La2RhAl3 (space group R-3m) by DFT (r2SCAN) -> Drude plasma energy ħΩ_p 3.53 eV, Fermi velocity vF (rms) 4.39 ×10⁵ m/s, resistivity–mean free path product (ρλ) 18.5 ×10⁻¹⁶ Ω m², minimum plasma frequency 3.31 eV, maximum Drude plasma frequency 3.93 eV, resistivity–mean free path product along the best axis 13.9 ×10⁻¹⁶ Ω m²
ScNi8 (space group I4/mmm) by DFT (r2SCAN) -> Drude plasma energy ħΩ_p 4.22 eV, Fermi velocity vF (rms) 3.12 ×10⁵ m/s, resistivity–mean free path product (ρλ) 10.7 ×10⁻¹⁶ Ω m², minimum plasma frequency 4.18 eV, maximum Drude plasma frequency 4.25 eV, resistivity–mean free path product along the best axis 10.6 ×10⁻¹⁶ Ω m²